DFT results

Ca2Co3O8 [R-3m] / r2SCAN / volume: 11.1 Å³ per atom
PbZn11Mo12O48 [C2] / r²SCANh / energy of formation: -1.94 eV per atom
La4RhSi5O18 [P1] / r2SCAN (remark: the magnetic order is undecided) / largest atomic moment: 0.45 μB / magnetisation: 0.03 T / lead of parallel spins over the best other order: 0.0 meV per magnetic atom
Ti24Al8C32N [Cm], without spin polarization / r2SCAN / volume: 10.0 Å³ per atom
HfZr5N4 [C2/m], H_i defect / r2SCAN / binding energy of one added H atom: 0.87 eV / volume that one added H atom takes up: -0.4 Å³ / change of the cell's net moment with one H atom added: 0.00 μB
AlZr4N3 [P6_3/mmc] / revTPSS / volume: 14.1 Å³ per atom
Ba2PbSb2O8(10-11) [R-3m] / r2SCAN / surface energy: 0.36 J/m²
Ca2Rh3Ga5(101) [Ibam], slab: large / r2SCAN / adsorption energy of H by r2SCAN: -0.36 eV / adsorption energy of S by r2SCAN: -1.557 eV / adsorption energy of H less that of S by r2SCAN: 1.20 eV